DFT results

tetragonal Sr<sub>2</sub>Ga<sub>5</sub>Ge<sub>3</sub> (P-4m2) / r2SCAN / maximum ρλ over the transport axes 169 ×10⁻¹⁶ Ω m²
monoclinic Sc<sub>8</sub>P<sub>4</sub>S<sub>3</sub> (C2/m) / r2SCAN / unscreened free-electron (Drude) plasma energy 3.04 eV / smallest eigenvalue of the unscreened plasma frequency tensor 2.90 eV / lowest-energy plasmon 18.14 eV / solar absorptance of an opaque sample 56 % / VLT (10 nm film) 53 % / bandwidth of hyperbolic dispersion 0.00 eV
rhombohedral Ni<sub>5</sub>P<sub>6</sub>TeO<sub>24</sub> (R3) / HSE06 / theoretical energy gap 0.3 eV
tetragonal Ag<sub>5</sub>Zn (P4/mmm) / r2SCAN / unscreened free-electron (Drude) plasma energy 8.60 eV / LSPR quality factor −ε′/ε″ (λ = 633 nm) 6.7 / solar absorptance of an opaque sample 10 % / VLT (10 nm film) 50 % / bandwidth of hyperbolic dispersion 0.00 eV / mean imaginary dielectric constant ε₂ due to interband transitions at wavelengths of 800 to 2500 nm 18
rhombohedral Hf<sub>3</sub>TaFe<sub>8</sub> (R3m) / r2SCAN / theoretical energy gap 0.0 eV
tetragonal La<sub>2</sub>NiGa<sub>8</sub> (P4/mmm) / r2SCAN / N(E<sub>F</sub>) 0.40 per eV per atom
tetragonal Ti<sub>5</sub>Mn<sub>2</sub>Ga (I4/mmm) / r2SCAN / average volume per atom 15 Å³/atom
tetragonal Y<sub>5</sub>Ru<sub>4</sub>Ag (P4/mmm) / r2SCAN / modulus of rigidity (G) 44.0 GPa / Young's modulus 115 GPa / lateral contraction ratio ν 0.31 / theoretical density 7.79 g cm⁻³ / bulk modulus (K) 102 GPa / universal anisotropy index (5G_V/G<sub>R</sub> + K<sub>V</sub>/K<sub>R</sub> − 6) 0.32